compound; method; result
R-3m KNdTe2(0001) on F-43m InP(111)B, fit 2; r²SCAN+rVV10; "work of separation (WoS) 0.686 J/m²; shortest interatomic distance across the interface 2.83 Å; interface dipole barrier -2.54 eV"
Fm-3m Pt(111) on Pm-3m LaSn3(100), fit 4; r²SCAN+rVV10; "work of separation (WoS) 3.51 J/m²; shortest interatomic distance across the interface 2.64 Å; ΔΦ (Pt relative to LaSn3) 2.51 eV"
Ti5Si3(10-10) (P63/mcm) grown on PdGa(100) (P213); r²SCAN+rVV10; "work of separation (WoS) 3.63 J/m²; shortest interatomic distance across the interface 2.42 Å; ΔΦ (Ti5Si3 relative to PdGa) -0.522 eV"
C2/m NbSb2(10-1) on Pnma TiSi(001), fit 2; r²SCAN+rVV10; "work of separation (WoS) 1.60 J/m²; shortest interatomic distance across the interface 2.65 Å; ΔΦ (NbSb2 relative to TiSi) 0.811 eV"